DFT results

Calculations on antipolar Pbca-HfO$_{2}$ with 6.25% of the host cations replaced by yttrium and 6.25% by niobium (Hf$_{28}$Y$_{2}$Nb$_{2}$O$_{64}$ SQS supercell, one configuration, matched to the polar phase's (001) plane at 0% biaxial strain, own lowest-energy orientation) with HSE06 on r²SCAN+rVV10 geometries (remark: not checked against measurements) yield a theoretical band gap (counting any defect levels) of 4.72 eV.
Calculations on the reaction Ni(CO)4* → Ni(CO)3* + CO* on Ni/Si-terminated NiSi(111) precovered with 6.9 CO per nm² (1.16 nm² cell) with rev-vdW-DF2 (remark: the surface itself rearranges; the layer rearranges into a higher form than its reference, and a lower one may exist) yield a breaking Ni-C bond distance at the TS of 2.28 Å, a magnitude of the TS imaginary frequency with the slab atoms held fixed of 72 1/cm, a transition-state net Bader charge of the adsorbate of -2.31 e and a ZPE difference between transition state and initial state of -0.03 eV.
Calculations on the reaction Al(CH3)2(Cp)* → Al(CH3)(Cp)* + CH3* on Al-terminated Ni2Al3(10-11) with harmonic transition-state theory on rev-vdW-DF2 (remark: this method missed its lab check on barriers) yield a log10 of the reverse reaction rate per site in s⁻¹ at unit coverages and 300 °C of 7.5 and a log10 of the reaction probability per incident gas molecule at 300 °C of 0.0.
Calculations on an ordered monolayer of C6H6O (R-OH → RO* + H*, R = phenyl, H* on a surface anion) on bare rutile SnO2(110) (2.33 molecules per nm², 1 per cell) with BEEF-vdW on rev-vdW-DF2 geometries (remark: this kind of calculation missed its lab check; sensitive to the slab's thickness; such changes were mostly too negative) yield a ΔWF upon coating (vacuum-level offset, band bending not included) of -1.34 eV.
Calculations on the aqueous cleavage of the Si-O bond of SiF3-OH by H2PO4⁻ (3 further explicit waters, etchant at 1 mol/L, associative path) with LC-ωPBE-D3(BJ)/SMD//B3LYP-D4 (remark: this method missed its lab check; the change with temperature is unreliable) yield a base-10 logarithm of the per-bond Eyring rate in s⁻¹ at 80 °C and an etchant concentration of 1 mol L⁻¹ of 5.8 and a base-10 logarithm of the per-bond Eyring rate in s⁻¹ at 160 °C and an etchant concentration of 1 mol L⁻¹ of 7.1.
Calculations on the reaction Hf(MeCp)2(NH)* + H* → Hf(MeCp)(NH)* + MeCpH* on Hf/N-terminated HfN(100) (MeCpH: 1-methylcyclopentadiene) with harmonic transition-state theory on r²SCAN+rVV10//rev-vdW-DF2 (remark: the same calculation in rev-vdW-DF2 missed its lab check on barriers; an adsorbate's ring lies on the surface, and has nearly left its metal; the barrier may be far too high, as the path may not begin at the reactant's lowest pose; only an estimate, as no saddle converged) yield a log10 of the site-normalized forward rate constant in s⁻¹ at unit coverages, 200 °C of -5.2, a log10 of the site-normalized forward rate constant in s⁻¹ at unit coverages, 300 °C of -2.0 and a log10 of the site-normalized forward rate constant in s⁻¹ at unit coverages, 400 °C of 0.2.
With PBE0-D3(BJ)//ωB97X-D3(BJ), we obtain for the Cr(CO)$_{4}$(N$_{2}$)⁻ + CO channel of dissociative attachment to Cr(CO)$_{5}$(N$_{2}$) in the gas phase (remark: not checked against measurements; the double hybrid and the other functionals disagree) a thermodynamic threshold energy at 0 K of -0.28 eV.
Calculations on IrF$_{6}$ adsorbed on (110)-oriented, Al/Ir-terminated IrAl after prior adsorption of 9.8 F atoms per nm² (slab area 1.02 × 10⁻¹⁴ cm² per cell) with optB88-vdW//rev-vdW-DF2 (remark: the same calculation in rev-vdW-DF2 missed its lab check on clean surfaces; the surface itself rearranges; an adsorbed state may be short-lived; it may split as it lands; the layer has a lower arrangement that the search missed; the search may have missed a lower arrangement of the layer; may include a further rebuilding of the surface) yield an adsorption energy ΔE$_{ads}$ (exothermic negative) of -5.40 eV.
With ωB97X-D3(BJ), we obtain for the TS for gas-phase protolytic ligand exchange between RhF$_{6}$ and CH$_{3}$CH(CH$_{3}$)OH forming Rh(CH$_{3}$CH(CH$_{3}$)O)F$_{5}$ with release of HF (via the spin-doublet route) (remark: spin-contaminated) an absolute frequency of the imaginary mode of 162 1/cm, a total Hirshfeld charge of the reactant 1 fragment of -0.45 e and a total spin population on the atoms of the first reactant of -0.05.
Calculations on Ni in place of one Si atom 1.9 Å below the Co/Si-terminated CoSi2(110) surface (Ni relaxes off the site) with BEEF-vdW on rescaled rev-vdW-DF2 geometries (remark: the same calculation in rev-vdW-DF2 missed its lab check on pure metals) yield a substitution energy E$_{sub}$ (Ni from FM bulk Ni, Si to bulk Si) of 0.70 eV and a solute segregation energy (zero at the corresponding site 3.8 Å deep, negative where this site is more stable) of -0.23 eV.
With r²SCAN-D4//ωB97X-D3(BJ), we obtain for the product-complex minimum on the gas-phase potential energy surface for the protolysis Rh(CH$_{2}$CHCH$_{2}$)(CO)$_{2}$ + HBr → RhBr(CO)$_{2}$ + CH$_{3}$CHCH$_{2}$ (spin multiplicity 1) (remark: not checked against measurements) a relative enthalpy ΔH at 298 K (isolated reactants taken as zero) of -108.4 kJ mol⁻¹.
With rev-vdW-DF2, we obtain for the band of the Ru-C stretch of C bonded to three C and Ru (mixed with the antisymmetric Ru-C stretch of CH bonded to two C and Ru; one mode per cell) at the reacting site after the step O-H* + Ru(EtCp)2 → O-Ru(EtCp)* + EtCpH on hydroxylated α-Al$_{2}$O$_{3}$(0001) with a bridging OH density of 15.3 nm⁻² (computational cell 1.4 nm² in area) (remark: such values missed their lab check in r2SCAN+rVV10; the product may have lower forms) a wave number (harmonic) of 438 1/cm.
Calculations on an unsupported 0.85-nm-thick nanosheet with (110) faces, made of cubic AlOs [Pm$\bar{3}$m, cubic] (thickness of 4 atomic planes) with PBEsol on rescaled r²SCAN geometries yield a g(E$_{F}$), electronic density of states per atom at the Fermi level of 0.823 states/(eV atom).
Calculations on the reaction Ga(CH3)2* → GaCH3* + CH3* (decomposition of an adsorbed fragment; the group's CH3 moves to a surface In atom that is three or more bonds from its site, and its Ga atom bonds to a surface N atom that is two bonds from its site) at two bonded surface atoms (In-H and N-Ga(CH3)2) on otherwise clean (10$\bar{1}$0)-oriented InN surface (slab model with a 1.61 nm² lateral cell) with r²SCAN+rVV10 yield a formed C-In bond length in the final state (FS) of 2.17 Å and a formed Ga-N bond length in the final state (FS) of 1.94 Å.
Calculations on an additional C atom in a-TiSi (single configuration, highest saddle point along the easiest infinite (percolating) pathway, Si/Ti/Ti/Ti neighbours at 1.89/1.99/2.00/2.08 Å, no zero-point correction) with PBEsol on rescaled r²SCAN geometries (remark: not checked against measurements; a site's energy may be too low, if the glass itself settled; a most stable site has a host atom moved to another place, and a lower one may have been missed; for H in metallic glasses such barriers are mostly above the measured ones; a learned potential made the glass) yield a diffusion activation energy of 2.30 eV.
With ωB97M-V/C-PCM//B3LYP-D4, we obtain for OH⁻-induced splitting of AlF$_{2}$(H$_{2}$O)-NHAl(OH)$_{2}$(H$_{2}$O) (AlN model cluster) at its Al–N bond under aqueous conditions (reactants plus 3 explicit H2O, etchant conc. 1 M, hydrolysis route) (remark: this method missed its lab check; the metal has fewer neighbors than in many solids, so may react far more easily than its film; the metal may hold too few waters; ωB97M-V's barriers on metals are below measured ones; forms with a further bridge, which can be much lower, were left out) a ΔG‡(25 °C, largest rise from reactants or any earlier minimum) of 26.7 kJ mol⁻¹ and a base-10 logarithm of the per-bond Eyring rate in s⁻¹ at 25 °C and an etchant concentration of 1 mol L⁻¹ of 8.1.
Calculations on cubic AlAs [F$\bar{4}$3m, cubic] ([211] tensile deformation with full transverse and shear relaxation) with RPBE yield a true stress in tension at 15% strain of 12.0 GPa, a true stress in tension at 17.5% strain of 12.7 GPa, a true stress in tension at 18.8% strain of 12.7 GPa, a true stress in tension at 20% strain of 12.7 GPa, a true stress in tension at 21.2% strain of 12.3 GPa and a true stress in tension at 22.5% strain of 11.7 GPa.
With DFT-HSE06, we obtain for V_In–3H complex near the interface of a-HfO$_{2}$ on a-In$_{2}$O$_{3}$ (within non-crystalline In$_{2}$O$_{3}$, 3.0 Å from interface no. 1) (remark: one site in one model; includes a wider rearrangement of the stack; an unsure charge correction; not checked against measurements) a binding energy of 3 H relative to free atoms (positive = bound), with the Fermi level at the valence band maximum of amorphous In$_{2}$O$_{3}$ of 17.71 eV and a binding energy of 3 H relative to free atoms (positive = bound), with the Fermi level at midgap of amorphous In$_{2}$O$_{3}$ of 14.45 eV.
With DFT-PBEsol, we obtain for the band of the bend of GeH bonded to Ge and two Si (2 modes per cell) at the reacting site before the step Br* + H* → HBr(g) (at two bonded surface atoms (Ge-Br and Ge-H)) on H-terminated Si(110) (apart from the reaction site) (computational cell 1.3 nm² in area) (remark: not checked against measurements; rough, from few k-points) an IR band intensity per simulation cell (sum over both field directions parallel to the surface) of 490 km/mol.
Calculations on C on B's site next to interstitial H in BN [F-43m] (charge -1, spin 1/2, about Cs symmetry, nucleus: B with 4 N at 1.48 to 1.58 Å, 2.8 Å from the atom with the most spin, mean of 2 alike) with DFT-HSE06 (remark: this charge is never the stable one) yield a ¹¹B nuclear quadrupole coupling eQV_zz/h of -0.91 MHz, an asymmetry parameter η of 0.24, an atomic spin population (Voronoi partitioning) of 0.008 electrons, a PAW-sphere s spin population of the atom of -0.002 electrons and a PAW-sphere p spin population of the atom of -0.001 electrons.
With r²SCAN + Boltzmann transport with a constant mean free path, we obtain for orthorhombic Ge$_{2}$PtY [Immm, orthorhombic] (structure optimized with r2SCAN, axes chosen so that c > b > a) (remark: this method missed its lab check; so anisotropic that a polycrystal's value can lie far from the mean) a weak-field ordinary Hall coefficient at 295 K with the magnetic field along the a axis of 1.74 ×10⁻¹⁰ m³/C, an ordinary low-field Hall coefficient R$_{H}$ for B ∥ b at 295 K (negative for electrons) of 2.37 ×10⁻¹⁰ m³/C, an ordinary Hall coefficient R$_{0}$ in the low-field limit (T = 295 K, H ∥ c, negative for electrons) of 7.36 ×10⁻¹⁰ m³/C and an ordinary R$_{H}$ at 295 K (low-field limit, directional average, negative if electron-like) of 3.82 ×10⁻¹⁰ m³/C.
Calculations on the reaction Ru(dmbd)(CO)3* → Ru(CO)3* + dmbd* on Ru(10-15) precovered with 5.9 O per nm² (1.69 nm² cell, dmbd: 2,3-dimethylbutadiene) with harmonic transition-state theory on rev-vdW-DF2 (remark: this method missed its lab check on clean surfaces' barriers; the layer rearranges into a higher form than its reference, and a lower one may exist; the search may have missed a lower arrangement of the layer; a lower path, on which other bonds change too, may exist; DFT didn't follow the whole path; may be too fast, as any rise to the separated fragments isn't counted) yield a log10(k$_{1}$/s⁻¹), forward step, T = 200 °C of 2.8, a log10(k$_{1}$/s⁻¹), forward step, T = 300 °C of 4.9, a log10(k$_{1}$/s⁻¹), forward step, T = 400 °C of 6.4 and a log10 γ (reaction probability per gas-phase collision with the surface, no blocking by the layer, 300 °C) of 0.0.
Calculations on the etch step *Ti + *OH + HBr(g) → *Ti-Br + H2O(g) (HBr turning OH into H2O; once the site has reacted with 1 HBr) on adsorbate-free anatase TiO$_{2}$(001) (periodic surface cell, 1.28 nm² in area) with RPBE//r²SCAN+rVV10 (remark: not checked against measurements; other bonds change too; the surface is metastable, as it has a lower form) yield an energy of the separated products relative to the separated reactants, at the most favourable site found of 0.07 eV.
Calculations on the magnesium–hydrogen complex (Mg$_{C}$–H$_{i}$) in diamond (C) (charge -1, Cs symmetry, local vibrational mode: the highest of 4, mainly a stretch of C-H) with DFT-r2SCAN (remark: may depend on the cell's size and k-points) yield a fractional contribution of the defect's hydrogen atom to the kinetic energy of the mode of 0.95, a mode KE fraction on one C (1.03 Å from defect H) of 0.05 and a tilt of the defect H atom's oscillation direction away from ⟨111⟩ of 5 °.
Calculations on an isolated [100] wire in vacuum, 0.83 nm in diameter, of cubic AlNb$_{3}$ [Pm$\bar{3}$n, cubic] (Al$_{4}$Nb$_{12}$ per period, 16 atoms in total) with DFT-r2SCAN (remark: not checked against measurements; magnetic here, unlike the bulk, perhaps spuriously) yield an energy ΔE above the bulk crystalline phase (T = 0 K) of 1.269 eV per atom and an excess energy normalized by the nominal surface area at 0 K of 2.39 J/m².
Calculations on SiGe (F-43m) with Mg replacing 3.12% of the Si atoms (7.3×10²⁰ cm⁻³) (ordered alloy, neutral dopants in a periodic supercell, undoped r2SCAN lattice parameters, without SOC) with DFT-r2SCAN (remark: not checked against measurements) yield a Mg contribution to the conduction band minimum of 0.3 % and a spin splitting at the bottom of the conduction band (E$_{minority}$ − E$_{majority}$) of 0.001 eV.
Calculations on indium diffusion by exchange with a vacancy in cubic AlRh [Pm$\bar{3}$m, cubic] (substituting for Al, as a complex with a vacant Al site) with PBEsol on r²SCAN geometries (remark: not checked against measurements) yield a solute–vacancy binding energy (positive = attractive) of 0.17 eV.
With B3LYP-D4/C-PCM with 12 explicit outer waters, we obtain for the [Ti(C$_{3}$H$_{2}$O$_{4}$)$_{2}$(OH)(H$_{2}$O)]⁻ anion in water (octahedral, singlet, ligand bound by 4 carboxyl O; ligand, in any protonation state: malonate) a d$_{av}$(Ti–O_carboxyl) of 1.980 Å, a mean bond length ⟨Ti–OH⟩ of 1.780 Å, a mean titanium–oxygen distance for inner-sphere water ligands of 2.068 Å, a number of H-bonds donated to outer-shell waters of 3 and a hydrogen-bond number N$_{HB}$ (donor: outer waters, acceptor: solute) of 7.
Calculations on Co impurity at the coincidence interface of (111)-oriented Ir and (0001)-oriented Ti (areal solute density 1/1.02 nm⁻², commensurate 16:13 surface cells, θ = 13.9°, ε(Ti) = 2.7%, 2.7%) with DFT-r2SCAN (remark: not checked against measurements; an idealized interface, with no sites tried inside the Ti; the interface's composition is only metastable; a lower structure may exist) yield a solute binding energy at the most stable site relative to a substitutional site in bulk Ir, negative if bound of -0.13 eV.
With PBEsol ΔSCF on r²SCAN+rVV10 geometries, we obtain for a C atom (in C5H13O2Si; bonded to 3 H and C) of reacted Si(nPr)(OMe)3 (split into C5H13O2Si (on W) and CH3O (on W)) on bare W(110) surface (surface concentration Γ = 0.67 nm⁻²) (remark: not checked against measurements; other products may be lower; the hole is probably overscreened in this small cell; a charge-transfer final state, so the main line may lie higher) a core-level C 1s binding-energy shift (relative to C bonded to 3 H and C in gaseous Si(nPr)(OMe)3, after adding the adsorbate-free surface's work function) of -0.14 eV.
With HSE06 ΔSCF, we obtain for an Al atom (bonded to 3 O at 1.81 to 1.82 Å and 1 Zr at 2.89 Å; 1.6 Å from the defect's centre; 1.2 Å into the amorphous Al2O3 from the interface) at an O vacancy (charge 0; 0.5 Å into the amorphous Al2O3 from the interface) in a stack of amorphous ZrO$_{2}$ film on amorphous Al$_{2}$O$_{3}$ (remark: atoms' shifts narrowly missed their lab check; one small model of the interface; the frozen core made Al's shifts 12% off in test molecules) an Al 2p core-level shift (CLS) referenced to the same atom in the defect-free cell of -1.20 eV.
Calculations on a dangling bond on a Si atom back-bonded to two Si atoms and one O atom near the HfO$_{2}$/SiO$_{2}$/Si(001) interface (model 2) (0.5 Å into the Si from interface 1, the upper (001) face of Si against SiO2, total charge 0, reaction: Si• + HF → Si-F + H) with DFT-HSE06 (remark: one path at one site in one model; an end point may not be fully relaxed; not checked against measurements) yield an E(separated products) − E(separated reactants) of -0.28 eV.